r²SCAN with HSE06 band edges gives a hydrogen interstitial (H_{i}) in feldspar-type SrGa2Si2O8 (optimal growth conditions for forming the defect) an E_form (EF at midgap) of 0.47 eV.

r²SCAN with HSE06 band edges gives an oxygen vacancy (VO) in NaPrO2 (space group I41/amd) (optimal growth conditions for forming the defect) (remark: further charges may be stable) an E_form (EF at midgap) of 0.35 eV.

r²SCAN with HSE06 band edges predicts that F on O's site in Sr4Bi2O9 (space group P21/c) (site 4e at 0.09 0.21 0.55, in equilibrium with the phases into which the crystal would decompose) has an E_form (EF at midgap) of -0.20 eV.

r²SCAN with HSE06 band edges predicts that an oxygen vacancy (VO) in GeSi2O6 (space group C2/c) (at (0.11, 0.12, 0.55), Wyckoff 8f, defect E_form minimized over allowed chemical potentials) (remark: further charges may be stable) has an E_form (EF at midgap) of 1.48 eV.

r²SCAN with HSE06 band edges gives silicon substituting for gallium (SiGa) in Ga4AsP3 (space group P-43m) (optimal growth conditions for forming the defect) an E_form (EF at midgap) of 0.29 eV.

r²SCAN with HSE06 band edges gives tantalum substituting for aluminum (TaAl) in Al7BN8 (space group Cm) (4b lattice site, (x, y, z) = (0.34, 0.24, 0.17), growth limit where this defect forms most easily) an E_form (EF at midgap) of 1.44 eV.

r²SCAN+rVV10 with HSE06 band edges gives aluminum substituting for tin (AlSn) in BaAg2SnSeS3 (space group P1) (optimal growth conditions for forming the defect) an E_form (EF at midgap) of -0.31 eV.

r²SCAN+rVV10 with HSE06 band edges gives sulfur substituting for nitrogen (SN) in C17H16N2 (space group P-1) (2i site at (0.17, 0.87, 0.19), in equilibrium with the host's decomposition products) an E_form (EF at midgap) of 0.76 eV.

r²SCAN with HSE06 band edges gives a native magnesium interstitial (Mg_{i}) in Mg4ZrN4 (space group P-1) (optimal growth conditions for forming the defect) (remark: further charges may be stable) an E_form (EF at midgap) of 1.33 eV.

r²SCAN+rVV10 with HSE06 band edges gives an aluminum vacancy (VAl) in AgMg2AlTe4 (space group I-42m) (optimal growth conditions for forming the defect) an E_form (EF at midgap) of 1.95 eV.

r²SCAN with HSE06 band edges predicts that a calcium-on-tellurium antisite (CaTe) in CaTe2O5 (space group P21/c) (Wyckoff position 4e (0.35, 0.14, 0.49), at the chemical potential limit most favorable to the defect) (remark: further charges may be stable) has an E_form (EF at midgap) of 1.86 eV.

r²SCAN with HSE06 band edges predicts that C on As's site in BeSiAsP (space group I212121) (in the growth that favours it most) has an E_form (EF at midgap) of 1.60 eV.